First-principles data

## molybdenite (MoS2) (space group P63/mmc), substitutional carbon impurity at the sulfur site complexed with a substitutional rhenium impurity at the molybdenum site, 2H stacking, cell parameters taken from experiment, defect charge +1
r2SCAN meta-GGA results
remark: such values missed their lab check, which had only other elements
initial-state Mo 3d BE shift vs. the perfect crystal (avg. of 2 atoms, 4.0 Å from defect center): 0.43 eV
initial-state S 2p BE shift vs. the perfect crystal (avg. of 2 atoms, 4.1 Å from defect center): 0.30 eV